{"compound": "AuPdNb", "space_group": "Pnma, no. 62", "method": "DFT (r2SCAN)", "bulk elastic modulus [GPa]": 205}
{"compound": "In₂Ca₈Ge", "space_group": "C2/m, no. 12", "method": "DFT (r2SCAN)", "bulk elastic modulus [GPa]": 28}
{"compound": "SrCaAg", "space_group": "Cmcm", "method": "DFT (r2SCAN)", "bulk elastic modulus [GPa]": 24}
{"compound": "BaCuIn6", "space_group": "P4/mmm", "method": "DFT (r2SCAN)", "bulk elastic modulus [GPa]": 48}
{"compound": "CaPt2AlSn", "space_group": "P4/nmm", "method": "DFT (r2SCAN)", "bulk elastic modulus [GPa]": 99}
{"compound": "Zn₃Au₅Ca₄", "space_group": "Pm, no. 6", "method": "DFT (r2SCAN)", "bulk elastic modulus [GPa]": 69}
{"compound": "GaIr₂YCa", "space_group": "Imm2, no. 44", "method": "DFT (r2SCAN)", "bulk elastic modulus [GPa]": 117}
{"compound": "RuSe₃O₉", "space_group": "Cc, no. 9", "method": "DFT (r2SCAN)", "bulk elastic modulus [GPa]": 37}
{"compound": "TiHfGe₂Sb₂", "space_group": "P4mm, no. 99", "method": "DFT (r2SCAN)", "bulk elastic modulus [GPa]": 108}
{"compound": "Al₄ZrY", "space_group": "F4̄3m, no. 216", "method": "DFT (r2SCAN)", "bulk elastic modulus [GPa]": 102}
{"compound": "Hf4PtZn3", "space_group": "Pmm2", "method": "DFT (r2SCAN)", "bulk elastic modulus [GPa]": 136}
{"compound": "Y₈Si₃PTe₄", "space_group": "R3̄m, no. 166", "method": "r2SCAN+rVV10", "bulk elastic modulus [GPa]": 70}
{"compound": "BaCaAg2P2", "space_group": "P-3m1", "method": "DFT (r2SCAN)", "bulk elastic modulus [GPa]": 62}
{"compound": "niobium(III) oxide", "space_group": "C2/c, no. 15", "method": "DFT (r2SCAN)", "bulk elastic modulus [GPa]": 232}
{"compound": "AlRu₃Sc₄", "space_group": "R3̄m, no. 166", "method": "DFT (r2SCAN)", "bulk elastic modulus [GPa]": 133}
{"compound": "lithium hafnate", "space_group": "C2/c, no. 15", "method": "DFT (r2SCAN)", "bulk elastic modulus [GPa]": 115}